First-principles data

| formula | space group | system | method | remark | result |
|---|---|---|---|---|---|
| tetragonal Br2HK | I4/mcm | - | r2SCAN | - | bulk modulus 14 GPa |
| rhombohedral magnesium yttrium scandium selenide MgY3Sc3Se8 | R-3m | Vac_Sc (q = 0), 30-atom supercell | r2SCAN | - | density of states within about 0.4 eV of the Fermi level 0.265 states/eV per atom |
| monoclinic Cu8Al3 intermetallic | C2/m | - | EAM (force field) | - | volume 12.3 Å³ per atom |
| CaPtAl | - | (10-10) film, about 12 Å thick (on the ordered crystal's own axes) | r2SCAN | - | work function 2.58 eV |
| K3Na3Bi2 | P3m1 | (11-20) surface, 14.1 Å film | HSEsol | - | ionization energy 2.91 eV |
| MgY2ScC | P4/mmm | - | PBEsol | - | density of states within about 0.4 eV of the Fermi level 0.923 states/eV per atom |
| MgCdZn2Te4 | Amm2 | Cu substituting for Zn, 1 in 8 | r2SCAN+SOC | doubtful: it includes the strain energy of another functional's geometry | substitution energy 1.39 eV |
| orthorhombic cobalt nickel silicide Co3Ni3Si4 | Pmm2 | Vac_Si (q = 0) (site 2 of 4), 30-atom supercell | PBEsol+DMFT | - | largest lasting moment of a d shell in the paramagnet 0.442 μB; largest instantaneous moment of a d shell 1.466 μB |
| tetragonal barium gold zinc germanide Ba2Au3Zn4Ge | P-4m2 | - | r2SCAN | - | density of states within about 0.4 eV of the Fermi level 0.434 states/eV per atom |
| rhombohedral lanthanum yttrium scandium oxide La2YScO6 | R3 | - | PBEsol | - | mean electronic relative permittivity 4.636; long-wavelength refractive index (mean over directions) 2.153; birefringence (extraordinary less ordinary index) -0.047 |
| monoclinic Cu2Ni3Sn2 intermetallic | Cm | - | MACE-MPA-0 (machine-learned potential) | - | formation energy 0.04 eV per atom |
| tetragonal Ca4MgAg5 intermetallic | P4/mmm | Sn_Mg, substituted fraction x = 1/4 | MACE-MPA-0 (machine-learned potential) | - | substitution energy 0.12 eV |
| Ir2Pt | Cmcm | (001) surface, 9.6 Å film | vdW-DF | - | density of states within about 0.2 eV of the Fermi level 1.409 states/eV per atom |
| K2In3 | I4/mmm | - | HSE06 | - | calculated band gap 0.53 eV |
| tetragonal CdGeK2Se4 | I-4 | - | r2SCAN | - | formation energy -0.94 eV per atom |
| tetragonal nickel tin selenide Ni6SnSe2 | I4mm | - | r2SCAN+rVV10 | - | calculated band gap 0.00 eV |
| trigonal tantalum tungsten germanide TaWGe | P31m | Zr_Ta, substituted fraction x = 1/9 | optPBE-vdW | - | density of states within about 0.4 eV of the Fermi level 0.474 states/eV per atom |
| orthorhombic As2In4NP | Pmm2 | - | revTPSS | doubtful: it includes the strain energy of another functional's geometry | formation energy 0.00 eV per atom |
| tetragonal Mg5La2Sc intermetallic | I4/mmm | (100) facet, 10.0 Å thick film | PBEsol | - | calculated band gap 0.00 eV |
| tetragonal W2RhAl5 intermetallic | P4/mmm | Vac_Al (q = 0) (next to 6 Al, 2 Rh and 4 W), 32-atom supercell | HSE06 | - | density of states within about 0.4 eV of the Fermi level 0.439 states/eV per atom |
| orthorhombic CaIrPtSn4Sr | Amm2 | - | BLYP | - | volume 25.9 Å³ per atom |
| cubic beryllium telluride BeTe | F-43m | Br_Te, substituted fraction x = 1/27 | HSE06 | doubtful | substitution energy 1.85 eV |
| Ca2Al3 | Fdd2 | (100) surface, 10.1 Å film | HSE06 | - | work function 3.07 eV |
| monoclinic tin bismuth selenide SnBiSe3(010) | P21/m | 6.0 Å thick film | MS1 | - | calculated band gap 0.00 eV |
| trigonal Cd3S2Te(11-20) | P3m1 | 4.3 Å thick film | PBEsol | - | surface energy 0.26 J/m² |
| Ca2Pt3Sb | R-3m | neutral Sb-on-Ca antisite, 24-atom cell, from the pure elements | r2SCAN | - | formation energy 1.99 eV |
| orthorhombic zirconium copper silicide Zr2CuSi4(001) | Cmcm | 7.3 Å thick film | r2SCAN | - | mean distance to the nearest neighbour 2.471 Å; distance between the film's outermost nuclei 5.746 Å; shortest distance between two atoms 2.240 Å |
| monoclinic CNb6P2 | C2/m | Vac_Nb (q = 0) (14-fold site), 27 atoms per supercell, pure elements as reference | optB88-vdW | doubtful: it includes the strain energy of another functional's geometry | formation energy 3.08 eV |
| monoclinic C3GaNSi3 | Pm | Vac_C (q = 0) (site 3 of 3), 32-atom supercell | r2SCAN+rVV10 | - | calculated widest gap near the Fermi level 1.453 eV; calculated gap between filled and empty levels 1.076 eV |
| monoclinic CMo5N7Nb3 | Pm | Vac_Nb (q = 0) (site 1 of 3), 32 atoms per supercell, pure elements as reference | PET-OMat-S (machine-learned potential) | - | formation energy 1.78 eV |
| orthorhombic Ta3Nb2Pt intermetallic | Cmmm | - | PBEsol | - | formation energy -0.26 eV per atom |
| Zr4Mn | I4/m | - | PBEsol | - | bulk modulus 108 GPa |